Ta5Sb4 (space group I4/m) / DFT (r2SCAN) / ΔE_f: -0.21 eV per atom
InTiTe2 (space group R3m) / r2SCAN+rVV10 / ΔE_f: -0.58 eV per atom